| crystal | symmetry | functional | result |
|---|---|---|---|
| Sc8ZnGa2 | C2/m | r2SCAN | electrons per atom (filled shells, Ga 4p) 2.9; band centre from the Fermi level (filled shells, Ga 4p) -2.07 eV |
| PaScMg<sub>2</sub>N<sub>4</sub> | P2/m | r2SCAN | electrons per atom (filled shells, Sc 3d) 1.4; band centre from the valence band top (filled shells, Sc 3d) -2.54 eV; electrons per atom (filled shells, Pa 6d) 2.0; band centre from the valence band top (filled shells, Pa 6d) -3.42 eV; electrons per atom (filled shells, Pa 5f) 1.7; band centre from the valence band top (filled shells, Pa 5f) -1.88 eV |